Simulation summary

DD-PBE0 on HSE06 geometries gives hafnium-site boron (B_{Hf}) in monoclinic HfO2 (charge +1, spin 1, about C1 symmetry, nucleus: O with 3 Hf at 2.08 to 2.18 Å and 1 O at 2.19 Å, 4.69 Å from the atom with the most spin) (remark: a lower, rearranged state exists) an isotropic ¹⁷O hyperfine constant A_iso of -27.2 MHz, an anisotropic ¹⁷O hyperfine coupling constant b (A∥ = a + 2b) of -25.5 MHz, a ¹⁷O quadrupolar coupling constant C_Q of -5.58 MHz and a Voronoi spin population of the atom of 0.314 electrons.
r2SCAN meta-GGA predicts that Y2Ni3Si5 in Ibam (r2SCAN structure, axes c < a < b) has a ballistic conductance per unit area across the (111) plane of 0.334 ×10¹⁵ S/m².
HSE06 on r2SCAN geometries gives a Zn atom (bonded to 4 O; to 6 O without the defect; 2.03 Å from the defect) at an O vacancy (charge 0; the missing O was bonded to 2 In and 2 Zn; nearest metals In at 1.4 Å, Zn at 2.0 Å, Zn at 2.0 Å, Zn at 3.3 Å and Ga at 3.3 Å) in amorphous InGaZnO4 quenched at 270 K/ps (remark: such values missed their lab check; a learned potential made the glass; the structure isn't a minimum in HSE06; includes a lasting rearrangement of the glass) an electric quadrupole interaction constant C_Q(⁶⁷Zn) of -9.0 MHz.
r2SCAN+rVV10 gives the reaction Si-O + HCl → Si-Cl + H-O of one molecule with one Si-O bond in phosphosilicate glass with one P to eight Si (modelled as Si32P4O74) (at one 1.63 Å bond picked as typical, with the attacked Si bonded to 4 O, and the leaving O to 2 Si at an angle of 156° to the bond) (remark: not checked against measurements; the glass is a bond-switching model) a reactant complex energy with respect to the isolated molecule and the empty glass of -0.47 eV.
DFT (PBEsol) gives P21/c-phase Hf0.5Zr0.5O2 with 6.25% of cation sites Y, 6.25% of cation sites Gd and 3.12% of O sites vacant to compensate charge (relaxed lattice parameters and positions (zero stress), one Hf14Zr14Y2Gd2O62 SQS, no configurational averaging) an average low-frequency dielectric constant at constant strain of 19.2, a lowest principal static κ at fixed strain of 16.5, a middle principal static relative permittivity at fixed strain of 19.6 and a maximum principal value of the clamped static dielectric tensor (constant strain) of 21.4.
r2SCAN+rVV10 gives the reaction Al-O + H2O → Al-OH + H-O of one molecule with one Al-O bond in non-crystalline Al2O3 (at the saddle point for one 1.72 Å bond chosen for a low-lying saddle, Al under attack bound to 4 O, departing O bound to 3 Al at 127° and 148° from the bond) (remark: a learned potential made the glass; other bonds change too; the attacked bond doesn't fully break; a higher saddle may lie on the way) an imaginary wavenumber ν̃‡ with the spectator glass atoms fixed of 48 cm-1, an Al–O distance for the scissile bond (attacked to departing atom) of 1.70 Å, a r(Al_attacked–O_molecule) of 2.50 Å, a separation of the migrating hydrogen from the molecule-derived oxygen of 1.29 Å and a separation between the departing oxygen and the hydrogen being transferred of 1.13 Å.
r2SCAN ΔSCF predicts that an O atom (neighbours Zn at 1.96 Å (which has 3 O), Zn at 2.07 Å (5 O), In at 2.11 Å (5 O), Zn at 2.16 Å (5 O), In at 2.63 Å (6 O); 2.66 Å from the defect) at interstitial H (charge -1; as H on metal; nearest metals Zn at 1.7 Å, Zn at 1.7 Å, Zn at 2.7 Å, In at 2.9 Å and Zn at 3.0 Å) in amorphous multicomponent oxide with In, Ga and Zn cations in a mole ratio of 1:1:2 (remark: not checked against measurements; a learned potential made the glass; usually not the lowest form at this charge; without the cell's charged background, about 0.2 eV higher per unit of positive charge) has a XPS chemical shift ΔE_b of the O 1s level relative to its mean in the defect-free film of -0.23 eV.
ωB97M(2)//PBE0-D3(BJ) predicts that the gas-phase reaction Pt(MeCp)Me3 + HF → Pt(MeCp)Me2F + CH4 (remark: not checked against measurements; the barrier from the reactants' complex may be much higher) has an enthalpy of activation, ΔH‡, at T = 298 K for a single step, with separated reactants as the zero of enthalpy of 158.1 kJ mol⁻¹.
DFT (PBEsol) predicts that LuZn3 in Pnma (r2SCAN structure, axes b < a < c) has a ρ₀λ product along a (constant mean free path approximation) of 15.5 ×10⁻¹⁶ Ω m², a b-axis ρ₀λ figure of merit in the constant-mean-free-path approximation of 12.8 ×10⁻¹⁶ Ω m², a product of bulk resistivity and electron mean free path for current along c, with constant mean free path of 23.5 ×10⁻¹⁶ Ω m² and a product of bulk resistivity and electron mean free path ρ_0λ (constant λ, conductivity averaged over directions) of 16.2 ×10⁻¹⁶ Ω m².
RPBE predicts that Mo-site Cl at the commensurate tetragonal MoSi2(110)/TiN(111) heterointerface, N-terminated on the TiN side (1 solute per 0.71 nm², 4:9 surface unit cell match, twist angle 0.1°, TiN strain 0.9% and 0.6%) (remark: not checked against measurements; an idealized interface, with no sites tried inside the TiN; the solute relaxes over 1 Å off that site) has a segregation energy at the most stable site, relative to a substitutional site in bulk MoSi2 (negative = favorable segregation) of -4.55 eV.
harmonic transition-state theory on r2SCAN+rVV10//rev-vdW-DF2 predicts that the surface reaction CHCHC(CCH)CHC_ads → CHCC(CH)CHC_ads + CH_ads over Ru(10-15) (remark: the same calculation in rev-vdW-DF2 missed its lab check on barriers) has a log10 of the forward rate constant in s⁻¹ at 200 °C of 1.7, a log10 of the forward rate constant in s⁻¹ at 300 °C of 3.7, a log10 of the forward rate constant in s⁻¹ at 400 °C of 5.2 and a 300 °C reverse rate constant per site at unit coverages, log10(k/s⁻¹) of 1.3.
ωB97M-V/SMD//B3LYP-D4 predicts that the second intermediate in the aqueous cleavage of the Si-O bond of SiF3-OSi(OH)2F (a cluster model of SiO2) by acid hydrolysis with H3O⁺ (3 further explicit waters, etchant at 1 mol/L, associative path; at this point: adduct) has a Wiberg bond index of the Si–O bond to the leaving group of 0.66, an IAO partial charge of the central Si of 2.02 e and an IAO partial charge of the leaving oxygen atom of -1.02 e.
rev-vdW-DF2 gives Si-terminated PtSi(011) with adsorbed cyclo[CH2CH2CHCHCH2CHCHCH] (axes b < a < c) (remark: this method missed its lab check; the surface itself rearranges) an E_form using CH4 gas and H2 gas as references of 6.45 eV.
r2SCAN+rVV10//rev-vdW-DF2 gives *SiH2I2 → *SiH2I + *I on C54-TiSi2(111) (Si-terminated) (remark: not checked against measurements; a pose with a barely broken bond is lower) a reaction energy at infinite separation of the adsorbed species of -0.92 eV.
PBE0-D3(BJ) gives gaseous V(SH)4 a molecular dipole moment of 0.01 D, a HOMO energy level of -7.66 eV, a theoretical HOMO-LUMO energy gap of 4.11 eV, a ZPE of 97.0 kJ mol⁻¹, a standard molar entropy S°_m(298 K) of 413 J/(mol K) and a harmonic frequency of the mode with the highest IR intensity of 435 cm-1.
r2SCAN+rVV10//rev-vdW-DF2 predicts that the reaction 1/2 Co2(CO)8(g) → Co(s) + 4 CO(g) (remark: this method missed its lab check, putting depositions too far uphill) has an electronic energy of reaction of 3.19 eV, a reaction free energy at 200 °C with each gas at 1 bar of 0.53 eV, a reaction free energy at 300 °C with each gas at 1 bar of 0.03 eV and a reaction free energy at 400 °C with each gas at 1 bar of -0.47 eV.
ωB97M-V/SMD//B3LYP-D4 predicts that the second transition state in the aqueous cleavage of the Si-O bond of SiF3-OSi(OH)3 (a cluster model of SiO2) by water (helped by H3PO4) (3 further explicit waters, etchant at 1 mol/L, associative path; at this point: Si-O forms) has a Wiberg bond index of the Si–O bond to the leaving group of 0.65, an IAO partial charge of the central Si of 2.03 e, an IAO partial charge of the leaving oxygen atom of -1.03 e and a WBI of the forming Si–O bond of 0.06.
LAK predicts that orthorhombic CdSrGe in Pnma, no. 62 (r2SCAN-relaxed structure, b < a < c) (remark: its Fermi surface is small, so slight doping could change this greatly) has a ballistic conductance per unit area across the (001) plane of 0.0341 ×10¹⁵ S/m², a ballistic conductance per unit area across the (100) plane of 0.0234 ×10¹⁵ S/m², a ballistic conductance per unit area across the (010) plane of 0.0308 ×10¹⁵ S/m², a ballistic conductance per unit area across the (110) plane of 0.0291 ×10¹⁵ S/m², a ballistic conductance per unit area across the (101) plane of 0.0301 ×10¹⁵ S/m² and a ballistic conductance per unit area across the (011) plane of 0.0318 ×10¹⁵ S/m².
ωB97X-D3(BJ) gives gaseous TiO (name: titanium monoxide) a Ti–O separation of 1.599 Å.
harmonic transition-state theory on optB88-vdW//rev-vdW-DF2 predicts that Al/Ir-terminated IrAl(110): AlH(N(CH3)2)* -> AlH* + N(CH3)2* (remark: the same calculation in rev-vdW-DF2 missed its lab check on barriers; the barrier may be far too high, as the path may not begin at the reactant's lowest pose) has a 300 °C reverse rate constant per site at unit coverages, log10(k/s⁻¹) of 10.2.
DD-PBE0 on HSE06 geometries gives Ga on N's site in wurtzite GaN in P63mc (charge +3, spin 1/2, about Cs symmetry) (remark: this charge is never the stable one) a sum of Ga atomic spin populations of 0.64 electrons and a sum of N atomic spin populations of 0.36 electrons.
r2SCAN ΔSCF on r2SCAN+rVV10 geometries gives a C atom (in C16H41HfN4; bonded to 3 H and C; C-C 1.52 Å) of reacted Hf(NEt2)4 (turned into C16H41HfN4 (with H from the slab, on O)) on amorphous SiO2 with 4.1 OH per nm² (coverage 0.34 per nm²) (remark: not checked against measurements; one small patch, and a learned potential made the glass; the surface is metastable, as it has a lower form; other products may be lower) a core-level C 1s binding-energy shift (relative to C bonded to 3 H and C in gaseous Hf(NEt2)4) of -0.78 eV, an initial-state part of the C 1s shift (relative to C bonded to 3 H and C in gaseous Hf(NEt2)4) of 0.06 eV and a final-state (screening) part of the C 1s shift (relative to C bonded to 3 H and C in gaseous Hf(NEt2)4) of -0.84 eV.
r2SCAN+rVV10 predicts that pyridine adsorbed on bare Pd(111) (coverage 0.95 per nm², intact) has a min. d(C–Pd), adsorbate C to surface Pd of 2.19 Å, a min. d(N–Pd), adsorbate N to surface Pd of 2.14 Å, a largest C-C bond length change, adsorbed minus free molecule of 0.054 Å and a largest Δd(C-N) on adsorption of 0.044 Å.
DFT (PBEsol) gives a substitutional zinc dopant (Zn_{C}) in cubic diamond (C) (in the q = -2 charge state) (remark: from a small supercell, whose images affect the defect strongly) a d_Zn–C (4 nearest C) of 1.78 Å and a stretching force constant between zinc and each of its 4 nearest carbon atoms of 22.7 eV/Å².